Crystal  Symmetry  Case  Theory  Remark  Result
GaRhSe3  -  Sn on the Ga site in a sheet, 1 in 4  vdW-DF2  doubtful: it includes the strain energy of another functional's geometry  substitutional energy 0.92 eV
monoclinic AsP5Y6  C2/m, monoclinic  -  PET-OMAD-S (machine-learned potential)  -  bulk modulus B 82 GPa